Computed values

Compound  Space group  Case  Theory  Remark  Result  observed
PbTe  #194  -  HSE  -  lattice constant a 4.531 Å; lattice constant c 7.915 Å; density 7.901 g/cm³; mean distance to the nearest neighbour 3.280 Å; shortest distance from Te to its first shell of neighbours 3.280 Å; longest distance from Te to its first shell of neighbours 3.280 Å  PbTe (cubic, Fm-3m): density = 8219 kg/m³ (300 K)
W₃TaN₄  #38  -  LDA  -  calculated band gap 0.00 eV  -
Ag2SbAlTe4  I-4  -  GGA-PBEsol  -  lowest optical phonon at the zone centre (negative if imaginary) 22.25 cm⁻¹  -
WSr₂O₅  #15  +1.2% biaxial strain in the (001) plane  HSE  -  longest distance from W to its first shell of neighbours 1.927 Å; strain normal to the (001) plane -0.422 %  -
GaIn₂Sc₆S₃  #12  -  HSE  -  density of states within about 0.4 eV of the Fermi level 0.378 states/eV per atom; shear modulus (Hill average) 50.10 GPa; Young's modulus (Hill average) 125.5 GPa; highest zone-centre vibration of the computed cell 369.5 cm⁻¹; energy of mixing from Sc2InS and Sc2GaS in the R-3m structure 17.12 meV/atom; Poisson's ratio (Hill average) 0.252  -
BaBe2As2  I4/mmm  -  HSE12  -  calculated band gap 0.94 eV  -
ordered BeCd₀.₅Zn₀.₅TeSe  #25  -  HSE  -  calculated smallest direct gap 2.114 eV  -
BaMgPd2Ag2  P-3m1  -  r²SCAN  -  energy of formation -0.31 eV per atom  -
Hf4SnPbAs6  I-42m  -  SevenNet-l3i5 (machine-learned potential)  without LO-TO splitting  top optical phonon 218 cm⁻¹  -
ZrCo2P2  I4/mmm  -  r²SCAN  -  lattice constant a 3.695 Å; lattice constant c 9.266 Å; density 7.114 g/cm³; mean distance to the nearest neighbour 2.323 Å  -
Cs2ZnF5  P4/mmm  -  r²SCAN  -  lowest optical phonon at the zone centre (negative if imaginary) 56.55 cm⁻¹  -
PtTe₅  #10  -  PET-OMat-S (machine-learned potential)  -  shear modulus (Hill average) 20.45 GPa; Young's modulus (Hill average) 49.67 GPa; Poisson's ratio (Hill average) 0.214; longitudinal speed of sound in a polycrystal 2.713 km/s; transverse speed of sound in a polycrystal 1.636 km/s; elastic Debye temperature 173.0 K  -